Crystal, Space group, Case, Functional, Remark, Result
Ta5Pd, P4/mmm, "(110) surface, 9.3 Å film", HISS+SOC, -, density of states within about 0.2 eV of the Fermi level 0.735 states/eV per atom
ScRh3 intermetallic, Pm-3m, "(3 1 1) facet, 3.5 Å film", DFT (PBEsol), -, calculated band gap 0.00 eV
yttrium aluminum carbide YAl3C3, P63/mmc, "Sn replacing Al (Sn_Al) (3-fold site), 1 in 18", r2SCAN meta-GGA, -, lattice constant a 3.439 Å; lattice constant c 17.29 Å; mean distance from the doped site to its 3 nearest neighbours 2.104 Å; change in volume per atom 1.347 %
CaCuSn, P4/nmm, "Mn substituting for Cu, 1 in 8", MACE-MPA-0 (machine-learned potential), -, substitution energy 0.49 eV
aluminum vanadium oxide Al2V2O7, C2/c, "(0 0 1) facet, 4.8 Å film", DFT (PBEsol), -, electron affinity 4.71 eV
Sc4Ir2Si, R-3m, -, HSE06 hybrid DFT, -, calculated band gap 0.00 eV
PtPd5Ag4, P4/mmm, "neutral Pt-on-Ag antisite (site 2 of 2), 40-atom cell", r2SCAN meta-GGA, -, mean outward shift of the defect site's first shell of neighbours -0.021 Å; largest shift of a host atom 0.053 Å
TiPd7, I4/mmm, -, r2SCAN+SOC, doubtful, density of states within about 0.4 eV of the Fermi level 0.765 states/eV per atom
Hf2MoPtSi2, Pmc21, -, HSE06 hybrid DFT, doubtful: it includes the strain energy of another functional's geometry, formation energy -0.90 eV/atom
BaCa3Fe2O12Sr2, P-4, -, vdW-DF, doubtful, net magnetic moment 0.40 μB/atom
Ag5In4 intermetallic, P-1, "neutral In vacancy (V_In) (next to 9 Ag and 3 In), 36-atom cell, In-rich", DFT-LDA, doubtful: it includes the strain energy of another functional's geometry, formation energy 0.89 eV
Y2Ni2Cu3 intermetallic, C2/m, "neutral antisite Cu on the Y sublattice (Cu_Y), 28-atom cell", DFT (PBEsol), -, mean outward shift of the defect site's first shell of neighbours -0.047 Å; largest shift of a host atom 0.324 Å